Computed values

Within LC-ωPBE-D3(BJ)/SMD//B3LYP-D4, the cleavage of the Si–O bond by H<sub>2</sub>SO<sub>4</sub> in water for the Si(OH)F<sub>2</sub>-OSiH<sub>3</sub> cluster model of SiO<sub>2</sub> (3 extra explicit H2O, [preassociated etchant] = 1 M, associative mechanism) (remark: this method missed its lab check; in ωB97M-V/SMD it lies below a neighboring minimum, so is no barrier from that side) is found to have a ΔG of TS2 vs. separated reactants (H transfer, 25 °C) of 60.3 kJ mol⁻¹.

the oxidation of the Ge–Si bond in the SiGe cluster model GeH(GeH<sub>3</sub>)<sub>2</sub>-SiH<sub>3</sub> by HO<sub>2</sub>⁻ in water (3 extra explicit H2O, [etchant] = 1 M, multistep oxidation pathway) was studied in LC-ωPBE-D3(BJ)/SMD//B3LYP-D4 (remark: this method missed its lab check; the vibrations don't confirm a saddle), where its Gibbs free energy change ΔG on going from the separated reactants to the second TS (Ge–Si scission) at 25 °C equals 67.4 kJ mol⁻¹.

the aqueous cleavage of the Ge-Ge bond of Ge(GeH3)(OH)2-GeH3 (a cluster model of germanium) by water (helped by F⁻) (3 further explicit waters, etchant at 1 mol/L, direct path with no adduct) was studied in ωB97M-V/C-PCM//B3LYP-D4 (remark: this method missed its lab check; in ωB97M-V/SMD it lies below a neighboring minimum, so is no barrier from that side), where its ΔG of TS2 vs. separated reactants (H transfer, 25 °C) equals 107.1 kJ mol⁻¹.

Within LC-ωPBE-D3(BJ)/SMD//B3LYP-D4, the HF<sub>2</sub>⁻-induced splitting of the Si–N bond of the water-solvated silicon nitride cluster SiF<sub>3</sub>-NHSiH<sub>3</sub> (associative attack at 1 molar etchant, with 3 more water molecules included explicitly) (remark: this method missed its lab check; in ωB97M-V/SMD it lies below a neighboring minimum, so is no barrier from that side) is found to have a ΔG of TS2 vs. separated reactants (H transfer, 25 °C) of -8.8 kJ mol⁻¹.